Simulation summary

compound & system & theory & remark & work function of the uncoated surface [eV] \\
\hline
bare RuO2(110) & ordered monolayer of the amine C4H11N (R-NH2 → RNH2*, R = butyl), 5.1 molecules per nm², 2 per cell & r2SCAN+rVV10 on rev-vdW-DF2 geometries & not checked against measurements; r2SCAN+rVV10's magnetism here may be an artefact & 5.61 \\